Simulation summary

Formula & System & Method & Shortest C(adsorbate)-Pd(surface) bond length [Å] & Largest Δd(Ru-C) on adsorption [Å] & Largest C-C bond length change, adsorbed minus free molecule [Å] \\
\hline
RuCp2 adsorbed on bare Pd(111) & intact molecule, surface coverage 0.95 nm^-2 & r2SCAN+rVV10 & 2.48 & 0.023 & 0.016 \\